An In atom (neighbours O at 2.07, 2.14, 2.32 and 2.52 Å; H at 1.69 Å; nearest metal Zn at 3.17 Å; 1.69 Å from the defect) at an O vacancy holding two H (charge 0; as two H on metals; the missing O was bonded to 2 In and 2 Zn; nearest metals In at 2.0 Å, Zn at 2.2 Å, In at 2.3 Å, Zn at 2.5 Å and Zn at 3.5 Å) in amorphous InGaZnO4 of low density (5.53 g/cm³) was studied in r²SCAN (remark: not checked against measurements; a learned potential made the glass; with the core hole its sign may differ), where its initial-state In 1s binding-energy shift (relative to its element's mean in the defect-free film) equals 0.19 eV and its initial-state In 1s binding-energy shift (relative to the same atom without the defect) equals -0.15 eV.